{"formula": "hexagonal boron phosphide", "sg": "P6₃/mmc, hexagonal", "experiment": "BP (cubic, F-43m): formation enthalpy -115.5 kJ/mol (298 K)", "xc": "PBEsol", "heat of formation [eV per atom]": 0.67}
{"formula": "triclinic Sc₃Al₂InN₆", "sg": "P1̄, triclinic", "case": "P-1 order with 43% unlike pairs", "xc": "WC", "remark": "doubtful: it includes the strain energy of another functional's geometry", "heat of formation [eV per atom]": -1.34}
{"formula": "monoclinic Sr₆Gd₂In₄O₁₅", "sg": "C2, monoclinic", "xc": "PBE+U", "heat of formation [eV per atom]": -2.78}
{"formula": "monoclinic AgAlSSe", "sg": "Cc, monoclinic", "xc": "PBEsol", "heat of formation [eV per atom]": -0.66}